| formula | system | theory | remark | result |
|---|---|---|---|---|
| uncovered (0001) face of ruthenium | Cl atom (in Cl2MoO; bonded to Mo) of the adsorbed product of the step MoO2Cl2 → MoOCl2* + O*, coverage 0.99 per nm² | PBEsol ΔSCF on r2SCAN+rVV10 geometries | its lab check passed, but had no case like this; the product may have lower forms | core-level Cl 2p3/2 binding energy (from the Fermi level, calibrated to one measured line) 198.11 eV |
| bare RuAl(110) | Cl atom (in ClGe; bonded to Ge) of reacted GeCl4 (split into ClGe (on Ru) and 3 × Cl (on Al and Ru)), coverage 1.00 per nm² | r2SCAN ΔSCF on r2SCAN+rVV10 geometries | its lab check passed, but had no case like this; other products may be lower; a charge-transfer final state, so the main line may lie higher | core-level Cl 2p3/2 binding energy (from the Fermi level, calibrated to one measured line) 198.42 eV |
| hydroxylated α-Al2O3(0001) surface with 15.3 bridging OH groups per nm² | Cl atom (in Cl5Si2; bonded to Si; accepting an H bond from O; Cl-Si 2.10 Å; one of 2 alike) of the adsorbed product of the step O-H* + Si2Cl6 → O-Si(SiCl3)Cl2* + HCl (SiCl3 = trichlorosilyl), coverage 0.73 per nm² | r2SCAN ΔSCF on r2SCAN+rVV10 geometries | its lab check passed, but had no case like this; the product may have lower forms | core-level Cl 2p3/2 binding energy (from the vacuum level of the adsorbate-free surface, calibrated to one measured line) 203.34 eV |
| β-Si3N4(0001) with 6.0 NH2 and 6.0 NH per nm² | Cl atom (in Cl3H2NTa; bonded to Ta; one of 3 alike) of the adsorbed product of the step N-TaCl4* + NH3 → N-TaCl3(NH2)* + HCl (earlier: TaCl5 binds at N-H and loses Cl as HCl), coverage 0.67 per nm² | HSE06 ΔSCF on r2SCAN+rVV10 geometries | its lab check passed, but had no case like this; the product may have lower forms | core-level Cl 2p3/2 binding energy (from the vacuum level of the adsorbate-free surface, calibrated to one measured line) 202.46 eV |